crystal, symmetry, system, method, remark, result
(101̄1) Sc₂Ni₃Be surface, R3̄m, spin-unpolarized, r2SCAN, -, surface energy 1.98 J/m²
YScO₂(O₂), Cm, -, "r2SCAN with independent particles and HSE06's gap, at long wavelengths", -, long-wave birefringence by independent particles 0.140; long-wave refractive index by independent particles 1.96
(0 0 1) Sc₃Mo₄ surface, I4/mmm, -, PBEsol, -, work function 3.09 eV
Ca₂BN, C2/m, -, HSE06+D3, "without scattering by electrons; metallic, and in good metals electrons carry most of the heat; the lattice part leaves out scattering by electrons, so may be too high", lattice thermal conductivity along a at 300 K by the Boltzmann equation in HSE06 4.25 W/(m K); lattice thermal conductivity along b at 300 K by the Boltzmann equation in HSE06 15.95 W/(m K); lattice thermal conductivity along c at 300 K by the Boltzmann equation in HSE06 10.31 W/(m K); lattice thermal conductivity in its best direction at 300 K by the Boltzmann equation in HSE06 15.95 W/(m K); mean lattice thermal conductivity with one isotope of each element at 300 K by the Boltzmann equation in HSE06 11.71 W/(m K)